Calculated properties

## cubic Mo (molybdenum) (Im-3m, cubic), decohesion at a (100) layer of lanthanum atoms substituting for molybdenum, 2.52 La atoms/nm² (1 per 4 primitive surface cells), charge-neutral supercell, cleaved between atomic layers 1.58 Å apart
RPBE on rescaled r²SCAN geometries results
remark: not checked against measurements; may be of another magnetic state
relaxed work of separation W_sep (both surfaces combined): 3.98 J m-2

## cubic Rh (elemental rhodium) (Fm-3m, cubic), decohesion at a (111) layer of platinum atoms substituting for rhodium, 4.0 Pt atoms/nm² (1 per 4 primitive surface cells), charge-neutral supercell, cleaved between atomic layers 2.19 Å apart
r²SCAN+rVV10 on r²SCAN geometries results
remark: not checked against measurements; r2SCAN probably overstates the clean faces' magnetism
relaxed work of separation W_sep (both surfaces combined): 5.08 J m-2